Calculated properties

Formula & Case & Theory & Remark & Segregation energy relative to the film centre, negative if favourable [eV per Nb] \\
\hline
substrate-free ZrO$_2$ film with a thickness of 6 cation layers, cut parallel to the (001) plane of the polar Pca21 crystal & c-axis polarization, (1×2) surface cell, passivated with 2 OH⁻ at the positive polar face and 2 H⁺ at the negative polar face, 1 Nb on Zr sites plus 1 N on O sites in a 53 Å² cell, dopants in the top cation layer at the negative polar face & r²SCAN on r²SCAN+rVV10 geometries & the same calculation in r2SCAN+rVV10 missed its lab check & -1.264 \\